First-principles data

amorphous Si3N4 surface bearing 4.3 fluorine atoms and 4.3 NH groups per square nanometer, etch step H(g) → H (on the site's neighbour N), with none of the surface's bonds parted (the first reaction of H• near the Si-N back bond (to *NH) of (*N)2(*NH)SiF), near the site: one N that starts bonded to H at 1.01, Si at 1.69 and Si at 1.71 Å, 1.16 nm² cell by rev-vdW-DF2//r2SCAN+rVV10 (remark: r2SCAN+rVV10 missed its lab check on barriers; another bond may react more easily; its edge-sharing tetrahedra may be unusually reactive; one patch of a glass that a learned potential made; one site of one small amorphous model; semilocal DFT tends to lower or remove radicals' barriers; the surface is metastable, as it has a lower form) => activation barrier (from the adsorbed state) 0.54 eV, transition-state energy (relative to the separated reactants) 0.43 eV, reverse barrier 1.26 eV, overall barrier (largest rise from any state to a later one) 0.54 eV
Ge(111) with a single hydrogen atom chemisorbed on each first-layer germanium atom, etch step (*Ge)SiH(OH)2 + HF(g) + H2O(g) → *GeH + H2O(g) + SiHF(OH)2(g) (HF breaking the last Si-Ge back bond, with H2O as the proton's relay), in-plane cell area of 1.25 nm² by RPBE//r2SCAN+rVV10 (remark: r2SCAN+rVV10 missed its lab check on barriers) => activation barrier (from the adsorbed state) 1.16 eV, transition-state energy (relative to the separated reactants) 0.54 eV, reverse barrier (from the adsorbed products) 1.99 eV
α-quartz SiO2(10-10) with a vicinal silanol density of 7.6 nm⁻², etch step (*O)3SiF + H2O(g) → (*O)2SiF(OH) + *OH (H2O breaking the Si-O back bond), in-plane cell area of 1.31 nm² by HSE06-D3(BJ)//r2SCAN+rVV10 (remark: r2SCAN+rVV10 missed its lab check on barriers) => activation barrier (from the adsorbed state) 1.67 eV, transition-state energy (relative to the separated reactants) 0.90 eV, reverse barrier 1.12 eV
Si(111) terminated with one F per outermost Si atom, etch step (*Si)3Si• + PF5(g) → (*Si)3SiF + PF4(g) (the dangling bond taking F from PF5), cell area 1.15 nm² by HSE06-D3(BJ)//r2SCAN+rVV10 with a ωB97M-V cluster correction (remark: r2SCAN+rVV10 missed its lab check on barriers; semilocal DFT tends to lower or remove radicals' barriers) => activation barrier (from the adsorbed state) 1.07 eV, reverse barrier (from the adsorbed products) 1.12 eV, overall barrier (largest rise from any state to a later one, desorption included) 1.07 eV